Computed values

bixbyite indium sesquioxide, Zn_In, In(C2) site, +3 charge state, 2 unpaired electrons
functional: HSE
remark: rough, as an atom is too loosely held to be harmonic
stretching force constant between Zn and O (the 2 nearest O): 7.6 eV/Å²
stretching force constant between Zn and O (the 3rd to 4th nearest O): 5.0 eV/Å²
stretching force constant between Zn and O (the 5th to 6th nearest O): 0.6 eV/Å²